Simulation summary

## AgPN2 (I-42d)
hybrid DFT (HSE06) results
average volume per atom: 11.0 A^3/atom

## In4FeMgO8 (P2221)
r²SCAN+U results
average volume per atom: 12.7 A^3/atom

## ZnCr3B (Cmcm)
DFT (r2SCAN) results
average volume per atom: 12.3 A^3/atom

## RhGaFeCuO5 (P3m1)
r²SCAN+U+rVV10 results
average volume per atom: 11.0 A^3/atom

## CrHfAs (Pnma)
DFT (PBEsol) results
average volume per atom: 15.4 A^3/atom

## TaAuSe (P4/nmm)
r²SCAN+rVV10 results
average volume per atom: 18.9 A^3/atom

## NbRuSrBaO6 (Fddd)
DFT (r2SCAN) results
average volume per atom: 13.1 A^3/atom

## Cu5ScO4 (Pmma)
DFT (r2SCAN) results
average volume per atom: 13.3 A^3/atom

## ZrNa2TeO6 (P21/c)
hybrid DFT (HSE06) results
average volume per atom: 11.9 A^3/atom

## Lu3O4 (P-1)
DFT (r2SCAN) results
average volume per atom: 15.1 A^3/atom

## FeGaB (P-6m2)
DFT (r2SCAN) results
average volume per atom: 11.3 A^3/atom

## GeV2S7 (P-1)
r²SCAN+rVV10 results
average volume per atom: 24.0 A^3/atom

## Ga2GeSb (P-3m1)
r²SCAN+rVV10 results
average volume per atom: 23.9 A^3/atom

## CuCoB2O5 (P-1)
r²SCAN+U results
average volume per atom: 9.9 A^3/atom

## Cd2AsSe4F (P1)
r²SCAN+rVV10 results
average volume per atom: 25.2 A^3/atom

## CoMn3ZrSc (Cmc21)
DFT (r2SCAN) results
average volume per atom: 15.5 A^3/atom

## Ga2N (P21), no spin
DFT (r2SCAN) results
average volume per atom: 14.1 A^3/atom

## RuMn3TiP4 (C2/m)
r²SCAN+rVV10 results
average volume per atom: 13.4 A^3/atom

## AlFeCu2O5 (P-1)
r²SCAN+U results
average volume per atom: 10.2 A^3/atom

## CuSi3 (Pmma)
DFT (r2SCAN) results
average volume per atom: 17.5 A^3/atom

## CuSrS2O6 (P21)
hybrid DFT (HSE06) results
average volume per atom: 13.9 A^3/atom

## BiAlK (C2/m)
DFT (r2SCAN) results
average volume per atom: 34.8 A^3/atom

## Nb3C3Sb (Cm)
DFT (r2SCAN) results
average volume per atom: 13.8 A^3/atom

## SnInMn2Ti4 (P-4m2)
DFT (r2SCAN) results
average volume per atom: 17.3 A^3/atom

## AlBe2AgS4 (Pc)
r²SCANh results
average volume per atom: 17.5 A^3/atom

## CrAlPtSe4 (Imma)
r²SCAN+rVV10 results
average volume per atom: 21.5 A^3/atom

## Sr3Ta3Ni4 (Cmcm)
DFT (r2SCAN) results
average volume per atom: 27.1 A^3/atom

## Sn3Se7 (P-1)
r²SCAN+rVV10 results
average volume per atom: 26.1 A^3/atom

## Ga5As4P (R3m)
r²SCAN+rVV10 results
average volume per atom: 22.0 A^3/atom

## AgAu(OH)2 (P1)
r²SCAN+rVV10 results
average volume per atom: 11.2 A^3/atom

## MnNdN2 (Pmmn)
DFT (r2SCAN) results
average volume per atom: 12.9 A^3/atom

## Cr5B2 (Pmmn)
DFT (r2SCAN) results
average volume per atom: 10.2 A^3/atom